[PBEsol] La2Y6Ag3Au [I4mm]: density of electronic states g(E) within roughly 0.4 eV on either side of the Fermi level = 1.077 states/eV per atom, polycrystalline shear modulus in the Voigt-Reuss-Hill approximation = 27.04 GPa, Hill-averaged Young's modulus = 69.04 GPa, mixing energy relative to LaY3Ag2 and LaY3Au2 in the P4/mmm structure = -1.938 meV per atom, Poisson's ratio (Voigt–Reuss–Hill average) = 0.277, longitudinal sound velocity vl (polycrystalline) = 3.525 km/s
[LDA] Zr2TiSi2 [P4/mbm], Sc_Ti defect, on 1 of 6 sublattice sites: density of electronic states g(E) within roughly 0.4 eV on either side of the Fermi level = 0.858 states/eV per atom